SiCH3 adsorbed on the Co/Si-terminated CoSi2(110) surface
functional: rev-vdW-DF2
d(Si_ads–Co_surf), shortest: 2.58 angstrom
d$_{min}$(Si_ads-Si_surf): 2.60 angstrom
carbon–hydrogen bond length in the adsorbate: 1.10 angstrom
carbon–silicon bond length in the adsorbate: 1.89 angstrom